Calculated properties

rhombohedral Cd₃S₃SeZn [R3m] / GGA-PBEsol / harmonic mean of the directional hole effective masses 0.269 m_e / VRH shear modulus G 19.92 GPa / aggregate Young's modulus Y (VRH) 54.03 GPa / C11 94.26 GPa / C12 48.08 GPa